## CrSnS3 [P21/m]
HSE06 hybrid DFT results
computed monolayer energy gap: 0.29 eV

## lead titanium oxide PbTiO3 [P2_1/m]
HSE06 hybrid DFT results
computed monolayer energy gap: 4.07 eV

## manganese hafnium selenide Mn2HfSe6 [C2/m]
HSE06 hybrid DFT results
computed monolayer energy gap: 0.44 eV

## AgMnP2S6 [C2]
HSE06 hybrid DFT results
computed monolayer energy gap: 0.47 eV

## indium vanadium telluride In2VTe4 [P-3m1]
HSE06 hybrid DFT results
computed monolayer energy gap: 1.35 eV

## Tl2CO3 [C2/m]
HSE06 hybrid DFT results
computed monolayer energy gap: 4.52 eV

## Nb2SiTe4 [P-1]
HSE06 hybrid DFT results
computed monolayer energy gap: 0.85 eV

## ordered Ba0.25Ca0.75I2 [R-3m]
r2SCAN+rVV10 results
computed monolayer energy gap: 4.27 eV
computed monolayer band gap with spin-orbit coupling: 3.95 eV

## NpP2O6F2 [C2/m]
HSE06 hybrid DFT results
computed monolayer energy gap: 3.71 eV

## CoTa2S6 [C2/m]
HSE06 hybrid DFT results
computed monolayer energy gap: 0.47 eV

## Sr3Cu2O4Br2 [I4/mmm]
r2SCAN+rVV10 results
computed monolayer energy gap: 0.37 eV
computed Eg,dir (monolayer): 1.20 eV

## RhPoCl [C2/m]
HSE06 hybrid DFT results
computed monolayer energy gap: 2.30 eV

## indium uranium iodide InUI6 [C2/m]
r2SCAN+rVV10 results
computed monolayer energy gap: 0.00 eV

## chromium plutonium oxide CrPuO6 [C2]
HSE06 hybrid DFT results
computed monolayer energy gap: 3.33 eV

## Sr(ClO4)2·4H2O [P-1]
HSE06 hybrid DFT results
computed monolayer energy gap: 7.73 eV

## BaSrRhZn intermetallic [R3m]
r2SCAN+rVV10 results
computed monolayer energy gap: 0.00 eV

## cesium lithium aluminum phosphide Cs2LiAlP2 [Ibam]
HSE06 hybrid DFT results
remark: The free layer's ionisation energy lies outside the usual range, so it may be wrong
computed monolayer energy gap: 0.56 eV

## silver mercury manganese chloride Ag2HgMnCl6 [R3]
HSE06 hybrid DFT results
computed monolayer energy gap: 2.70 eV

## Y6CN2 [C2/m]
r2SCAN+rVV10 results
computed monolayer energy gap: 0.00 eV

## Pd3As2S8 [P-3m1]
HSE06 hybrid DFT results
computed monolayer energy gap: 2.55 eV

## lithium manganese bromide LiMnBr3 [P2_1/m]
HSE06 hybrid DFT results
computed monolayer energy gap: 4.88 eV

## Ge4Se9 [Pca2_1]
HSE06 hybrid DFT results
computed monolayer energy gap: 2.74 eV

## HfSiTe4 [Cmc2_1]
HSE06 hybrid DFT results
computed monolayer energy gap: 1.34 eV

## ZnMoTeO6 [P2_12_12]
HSE06 hybrid DFT results
computed monolayer energy gap: 4.25 eV